DFT results

[DFT-r2SCAN] CsAlO₂ (No. 227): D_calc = 4.75 g/cm³, decomposition energy (negative if stable) = -161 meV atom⁻¹, E_coh = 5.26 eV/atom
[DFT-r2SCAN] ZrCuGeAs (P4/nmm): D_calc = 7.54 g/cm³, decomposition energy (negative if stable) = 2 meV atom⁻¹, E_coh = 4.75 eV/atom, density of states at the Fermi level = 0.14 per eV per atom
[DFT-r2SCAN] TiCuGeAs (No. 129): D_calc = 7.09 g/cm³, decomposition energy (negative if stable) = 72 meV atom⁻¹, E_coh = 4.29 eV/atom, density of states at the Fermi level = 0.21 per eV per atom
[DFT-r2SCAN] Ti₆C₅ (No. 12): D_calc = 4.72 g/cm³, decomposition energy (negative if stable) = -23 meV atom⁻¹, E_coh = 7.00 eV/atom, density of states at the Fermi level = 0.27 per eV per atom
[DFT-r2SCAN] Sc₁₁Ir₄ (No. 225): D_calc = 7.05 g/cm³, decomposition energy (negative if stable) = -47 meV atom⁻¹, E_coh = 5.60 eV/atom, density of states at the Fermi level = 0.85 per eV per atom
[DFT-r2SCAN] LiNpSb₂ (No. 129): D_calc = 7.96 g/cm³, decomposition energy (negative if stable) = -33 meV atom⁻¹, E_coh = 3.58 eV/atom, density of states at the Fermi level = 0.18 per eV per atom
[DFT-r2SCAN] Mn₆GeSi (No. 187): D_calc = 6.81 g/cm³, decomposition energy (negative if stable) = 62 meV atom⁻¹, E_coh = 3.65 eV/atom, density of states at the Fermi level = 0.50 per eV per atom
[DFT-r2SCAN] Li₂ThPt₂ (No. 166): D_calc = 11.47 g/cm³, decomposition energy (negative if stable) = -23 meV atom⁻¹, E_coh = 4.99 eV/atom, density of states at the Fermi level = 0.40 per eV per atom
[DFT-r2SCAN] hexagonal Mn3Ge (P63/mmc): D_calc = 7.22 g/cm³, decomposition energy (negative if stable) = 36 meV atom⁻¹, E_coh = 3.51 eV/atom, density of states at the Fermi level = 0.59 per eV per atom
[DFT-r2SCAN] YNi₂Al₅ (No. 71): D_calc = 4.39 g/cm³, decomposition energy (negative if stable) = 10 meV atom⁻¹, E_coh = 4.53 eV/atom, density of states at the Fermi level = 0.28 per eV per atom
[DFT-r2SCAN] cubic perovskite BaNbO3 (Pm-3m): D_calc = 6.70 g/cm³, decomposition energy (negative if stable) = -22 meV atom⁻¹, E_coh = 6.50 eV/atom
[DFT-r2SCAN] Ti₂Si (No. 140): D_calc = 4.44 g/cm³, decomposition energy (negative if stable) = -1 meV atom⁻¹, E_coh = 5.39 eV/atom, density of states at the Fermi level = 0.43 per eV per atom
[DFT-r2SCAN] Zr₂Nb₂C₃ (No. 12): D_calc = 6.95 g/cm³, decomposition energy (negative if stable) = -7 meV atom⁻¹, E_coh = 7.56 eV/atom, density of states at the Fermi level = 0.30 per eV per atom
[DFT-r2SCAN] LiSiSe2 (P-1): D_calc = 3.52 g/cm³, decomposition energy (negative if stable) = -4 meV atom⁻¹, E_coh = 3.69 eV/atom
[DFT-r2SCAN] Hf₅ZnSn₃ (No. 193): D_calc = 11.81 g/cm³, decomposition energy (negative if stable) = -28 meV atom⁻¹, E_coh = 5.24 eV/atom, density of states at the Fermi level = 0.63 per eV per atom
[DFT-r2SCAN] Y₂Zn₅Si (No. 63): D_calc = 6.13 g/cm³, decomposition energy (negative if stable) = -9 meV atom⁻¹, E_coh = 3.05 eV/atom, density of states at the Fermi level = 0.37 per eV per atom